First-principles data

Pb<sub>2</sub>Y<sub>3</sub>SbTe<sub>8</sub> (space group C2/m) by DFT-HSE06 -> computed bandgap energy 1.78 eV
Mg<sub>2</sub>Ga<sub>2</sub>(CN<sub>2</sub>)<sub>5</sub> (space group C2/c) by r²SCANh -> computed bandgap energy 4.15 eV
K2NaAlGeS5 (space group P1) by DFT-r2SCAN -> computed bandgap energy 3.07 eV
zinc germanium nitride (ZnGeN<sub>2</sub>) (space group Pmc2<sub>1</sub>) by evGW0 -> computed bandgap energy 3.14 eV; vs experiment: ZnGeN2 (orthorhombic, Pna21): band gap 3.3 eV (direct)
Ta4MoC4 (space group I4/m) by DFT-r2SCAN -> computed bandgap energy 0.00 eV
MgIn2P12N22 (space group C2/m) by DFT-HSE06 -> computed bandgap energy 4.23 eV
(SF3)(BF4) (space group R3) by optB86b-vdW -> computed bandgap energy 5.42 eV
Ga<sub>3</sub>Se<sub>2</sub>S (space group C2/m) by HSE06+D3 -> computed bandgap energy 2.52 eV